## triclinic C17H19IrOS (P-1), 193Ir Mössbauer spectrum
r2SCAN+rVV10 results
Ir quadrupole splitting: -4.22 mm/s
Ir-site Vzz: -24.2 ×10²¹ V/m²
electric field gradient asymmetry η at the iridium nucleus: 0.91

## NdAuSb (P63/mmc), 197Au Mössbauer spectrum
DFT-r2SCAN results
Au quadrupole splitting: -0.56 mm/s
Au-site Vzz: -5.24 ×10²¹ V/m²
electric field gradient asymmetry η at the gold nucleus: 0.00